DFT results

DFT-r2SCAN run on Zn2Au6Mg (P-3m1) finished: DOS at E_F with SOC = 0.27 per eV per atom
DFT-r2SCAN run on filled skutterudite Pt4ThGe12 finished: DOS at E_F with SOC = 0.44 per eV per atom
DFT-r2SCAN run on OsTiSi (Ima2) finished: DOS at E_F with SOC = 0.30 per eV per atom, cohesive energy with SOC = 6.53 eV/atom
DFT-r2SCAN run on Pd6GeSb (P4/mmm) finished: DOS at E_F with SOC = 0.40 per eV per atom
DFT-r2SCAN run on FeRe4Hf9 (P63/mmc) finished: DOS at E_F with SOC = 0.75 per eV per atom
DFT-r2SCAN run on FeTa6As2 (P-62m) finished: DOS at E_F with SOC = 0.60 per eV per atom
DFT-r2SCAN run on AuAgTlS2 (P2/c) finished: DOS at E_F with SOC = 0.43 per eV per atom
r2SCAN+rVV10 run on Ti2CuTe4 (Fd-3m) finished: DOS at E_F with SOC = 0.52 per eV per atom